First-principles data

crystal & symmetry & theory & remark & result \\
\hline
MgCdI4 & R-3m & r²SCAN with spin–orbit coupling & - & r2SCAN gap with the coupling 2.50 eV \\
magnesium zirconium nitride (MgZr$_{3}$N) & Cmcm & r²SCAN & - & reflectance (450 nm) 47 %; reflectance (550 nm) 51 %; reflectance (633 nm) 57 %; reflectance (650 nm) 57 % \\
potassium cadmium zinc arsenide (K$_{2}$CdZnAs$_{2}$) & Ibam & r²SCAN+rVV10 & - & electron mass (along c) 0.16 m_e; electron mass (along a) 0.16 m_e; electron mass (along b) 3.0 m_e \\
V$_{4}$Cr$_{2}$Ga intermetallic & R$\bar{3}$m & r²SCAN & - & field gradient Vzz (Cr) 1.24 ×10²¹ V/m²; field gradient's asymmetry (Cr) 0.00; quadrupole coupling size (Cr) 4.49 MHz; highest NQR line (Cr) 2.24 MHz; field gradient Vzz (Ga) 1.45 ×10²¹ V/m²; field gradient's asymmetry (Ga) 0.00 \\
cadmium hypophosphite & C2/c & r²SCAN+rVV10 & - & nearest neighbours (H–P) 1.41 Å; nearest neighbours (P–O) 1.50 Å; nearest neighbours (Cd–O) 2.22 Å \\
nickel protactinium oxide (Ni$_{3}$PaO$_{6}$) & R3 & r²SCAN+U & - & calculated band gap 0.34 eV \\
Sr2Ni3RhSb4 & P-4m2 & r²SCAN & - & electrons per atom (filled shells, Sb 5p) 3.8; band centre from the Fermi level (filled shells, Sb 5p) -3.56 eV \\
La$_{8}$Ag$_{2}$Al intermetallic & C2/m & r²SCAN & - & width of hyperbolic range 0.00 eV; mean interband ε2 from 800 to 2500 nm 53 \\
cesium thulium zinc selenide (CsTmZnSe$_{3}$) & Cmcm & GW (G0W0@r²SCAN) & 4f levels left out & calculated band gap 3.87 eV \\
C8H4ClN2OTl & P21/c & r²SCAN+rVV10 & - & calculated least direct gap with spin-orbit coupling 2.66 eV \\
RbMn4S8 & R-3m & r²SCAN & - & magnetisation 0.18 T; spin polarisation at Fermi level -44 % \\
Ti4Co2Pt3 & P-3m1 & r²SCAN & metallic, and in good metals electrons carry most of the heat & bulk over shear modulus 3.30; longitudinal sound speed 4.81 km/s; transverse sound speed 2.24 km/s; mean sound speed 2.52 km/s; Debye temperature 305 K; minimum lattice thermal conductivity 0.86 W/(m K) \\
Sc$_{4}$HfAg$_{3}$ intermetallic & P4/mmm & r²SCAN & - & reflectance (450 nm) 43 %; reflectance (550 nm) 43 %; reflectance (633 nm) 53 %; reflectance (650 nm) 55 % \\
Hf$_{3}$Ti$_{2}$Bi$_{4}$ intermetallic & C2/m & r²SCAN & - & states at the Fermi level per eV per atom of its element (Hf 5d) 0.83; states at the Fermi level per eV per atom of its element (Ti 3d) 0.94; states at the Fermi level per eV per atom of its element (Bi 6s) 0.016; states at the Fermi level per eV per atom of its element (Bi 6p) 0.15 \\
Mg6RhZn & I4/mmm & r²SCAN & - & electrons per atom (filled shells, Rh 4d) 9.0; band centre from the Fermi level (filled shells, Rh 4d) -2.20 eV; electrons per atom (filled shells, Zn 3d) 10; band centre from the Fermi level (filled shells, Zn 3d) -7.78 eV \\
MgAgZn & P-6m2 & r²SCAN & - & interband ε2 (3 eV) 8.9; interband ε2 (5 eV) 1.8 \\
TaNi9Al2 & P4/mmm & r²SCAN & - & bulk modulus 216 GPa \\
V(PO$_{4}$)(OH) & P$\bar{1}$ & r²SCAN+U & - & effective density of valence states at 300 K 1.5e+20 per cm³; distance to the next valence band of its spin 0.27 eV; distance to the valence top of the other spin 1.00 eV \\
yttrium rhodium iridium boride (Y$_{2}$Rh$_{2}$Ir$_{3}$B$_{4}$) & Fmmm & r²SCAN & - & absorption of a small sphere in water (400 to 700 nm) 14 μm²/μm³; absorption of a small sphere in water (700 to 1350 nm) 3.8 μm²/μm³ \\
yttrium iridium germanide (Y$_{2}$Ir$_{3}$Ge) & P6$_{3}$/mmc & r²SCAN & - & mean Bader basin volume (Y) 14.0 Å³; mean Bader basin volume (Ir) 21.3 Å³; mean Bader basin volume (Ge) 14.7 Å³ \\
potassium yttrium polyphosphate & C2/c & r²SCAN & - & elastic constant (C44) 32.5 GPa; elastic constant (C55) 31.7 GPa; elastic constant (C66) 27.2 GPa; elastic constant (C15) -2.0 GPa; elastic constant (C25) 4.4 GPa; elastic constant (C35) -2.1 GPa \\
YScAu$_{2}$ intermetallic & P4/mmm & r²SCAN & - & absorption of a small sphere in water (400 to 700 nm) 27 μm²/μm³; absorption of a small sphere in water (700 to 1350 nm) 8.1 μm²/μm³ \\
hafnium aluminum silicide (Hf$_{2}$Al$_{6}$Si) & C2/m & r²SCAN & - & shear modulus 63.7 GPa; Young's modulus 159 GPa; Poisson ratio 0.25; density 5.98 g/cm³; hydrostatic bulk modulus 106 GPa; universal anisotropy index 0.89 \\
CsSeO$_{2}$Cl & P2$_{1}$/m & r²SCAN shifted to the HSE06 gap & - & calculated onset above band gap 0.03 eV; onset of direct absorption at 10 per μm 3.27 eV; direct absorption at 589 nm 0.00 per μm; efficiency of an ideal solar cell 0.5 μm thick by direct absorption 2.5 % \\